| formula | space group | system | functional | result |
|---|---|---|---|---|
| Ti$_2$AlC | No. 194 | Nb$_\text{Ti}$ defect | r²SCAN | Nb Bader charge 1.08 e; local magnetic moment on Nb 0 μB; Ω$_{rel}$ 1.6 Å3; closest Nb-C contact 2.15 angstrom |
| monoclinic HfO$_2$ | No. 14 | (Nb$_\text{Hf}$ + S$_\text{O}$) complex, charge +1, on the O site with 3 Hf at 2.04 to 2.14 Å, atom: Nb with 6 O at 1.93 to 2.25 Å and 1 S at 2.32 Å, part of the defect | r²SCAN | ground-state q$_{Bader}$(Nb) 2.67 e |